DFT results

wurtzite GaN in P6_3mc, no. 186, interstitial F neighboring Li incorporated on the Ga sublattice, charge -2, spin 1/2, about Cs symmetry, nucleus: N with 3 Ga at 1.88 to 1.93 Å, with the most spin by r2SCAN on HSE06 geometries -> quadrupole coupling eQVzz/h of ¹⁴N 3.60 MHz, net spin on the atom (in its Voronoi cell) 0.781 electrons